Computed values

| compound | symmetry | theory | result |
|---|---|---|---|
| tetragonal CeCr2Si2C | #123 | DFT-r2SCAN | interband ε2 (0.5 eV) 36; interband ε2 (0.75 eV) 32; interband ε2 (1 eV) 34; interband ε2 (1.25 eV) 34; interband ε2 (1.5 eV) 22; interband ε2 (2 eV) 17 |
| cubic Sr3Ni4Sn4 | #217 | DFT-r2SCAN | interband ε2 (0.5 eV) 35; interband ε2 (0.75 eV) 44; interband ε2 (1 eV) 34; interband ε2 (1.25 eV) 36; interband ε2 (1.5 eV) 23; interband ε2 (2 eV) 16 |
| Sr2Ga3 | Fdd2 | DFT-r2SCAN | interband ε2 (3 eV) 10; interband ε2 (5 eV) 4.8 |
| trigonal Pt2InSe3 | #164 | DFT-r2SCAN | interband ε2 (0.5 eV) 42; interband ε2 (0.75 eV) 41; interband ε2 (1 eV) 34; interband ε2 (1.25 eV) 21; interband ε2 (1.5 eV) 16; interband ε2 (2 eV) 15 |
| tetragonal Mg4NiIr | #123 | DFT-r2SCAN | interband ε2 (0.5 eV) 45; interband ε2 (0.75 eV) 24; interband ε2 (1 eV) 20; interband ε2 (1.25 eV) 18; interband ε2 (1.5 eV) 18; interband ε2 (2 eV) 15 |
| ScZrS2 | R3m | DFT-r2SCAN | interband ε2 (3 eV) 5.0; interband ε2 (5 eV) 5.2 |
| YbAgGa2 | Pnma | DFT-r2SCAN | interband ε2 (0.5 eV) 56; interband ε2 (0.75 eV) 45; interband ε2 (1 eV) 20; interband ε2 (1.25 eV) 18; interband ε2 (1.5 eV) 22; interband ε2 (2 eV) 26 |
| Ba3Pd2Au4 | C2/m | DFT-r2SCAN | interband ε2 (3 eV) 8.5; interband ε2 (5 eV) 4.7 |
| KBaHg6 | P-6m2 | DFT-r2SCAN | interband ε2 (3 eV) 9.2; interband ε2 (5 eV) 3.2 |
| Sc2Pd4In3 | P-3m1 | DFT-r2SCAN | interband ε2 (0.5 eV) 48; interband ε2 (0.75 eV) 26; interband ε2 (1 eV) 28; interband ε2 (1.25 eV) 28; interband ε2 (1.5 eV) 18; interband ε2 (2 eV) 11 |
| tetragonal TiRhIn | #123 | DFT-r2SCAN | interband ε2 (3 eV) 19; interband ε2 (5 eV) 12 |
| tetragonal SrLa2Sn2 | #127 | DFT-r2SCAN | interband ε2 (3 eV) 11; interband ε2 (5 eV) 6.6 |
| tetragonal ZrNiAg | #129 | DFT-r2SCAN | interband ε2 (3 eV) 19; interband ε2 (5 eV) 9.8 |
| tetragonal TiNi2Al3 | #123 | DFT-r2SCAN | interband ε2 (0.5 eV) 55; interband ε2 (0.75 eV) 38; interband ε2 (1 eV) 34; interband ε2 (1.25 eV) 26; interband ε2 (1.5 eV) 20; interband ε2 (2 eV) 19 |
| tetragonal Zr5Cu4Zn | #123 | DFT-r2SCAN | interband ε2 (0.5 eV) 67; interband ε2 (0.75 eV) 52; interband ε2 (1 eV) 39; interband ε2 (1.25 eV) 24; interband ε2 (1.5 eV) 20; interband ε2 (2 eV) 17 |
| hexagonal ThNi2Al3 | #191 | DFT-r2SCAN | interband ε2 (0.5 eV) 26; interband ε2 (0.75 eV) 21; interband ε2 (1 eV) 23; interband ε2 (1.25 eV) 23; interband ε2 (1.5 eV) 24; interband ε2 (2 eV) 23 |